DFT results

MgNi2Sn (Fm-3m), r2SCAN structure / r2SCAN + spin-orbit coupling + Boltzmann transport with a constant mean free path (remark: the same calculation in r2SCAN missed its lab check) / weak-field ordinary Hall coefficient at 295 K 0.630 ×10⁻¹⁰ m³/C
beta-MgPd3, r²SCAN geometry / LAK + Boltzmann transport with a constant mean free path (remark: the same calculation in r2SCAN missed its lab check) / weak-field ordinary Hall coefficient at 295 K -0.216 ×10⁻¹⁰ m³/C
Mg3Au (P63/mmc, no. 194), r²SCAN geometry / r2SCAN + Boltzmann transport with a constant mean free path (remark: this method missed its lab check) / weak-field ordinary Hall coefficient at 295 K with the magnetic field along the a axis 3.18 ×10⁻¹⁰ m³/C / low-field ordinary Hall coefficient R_H at 295 K for B ∥ c 1.48 ×10⁻¹⁰ m³/C / orientationally averaged weak-field ordinary Hall coefficient at 295 K 2.61 ×10⁻¹⁰ m³/C
LiCu2Ge (Fm-3m, no. 225), r²SCAN geometry / LAK + Boltzmann transport with a constant mean free path (remark: the same calculation in r2SCAN missed its lab check) / weak-field ordinary Hall coefficient at 295 K 1.64 ×10⁻¹⁰ m³/C